| Formula | Symmetry | Case | Functional | Electron band mass [mₑ] |
|---|---|---|---|---|
| orthorhombic BaCu2TiS4 | I222 | at 1.5 GPa | SCAN | 0.86 |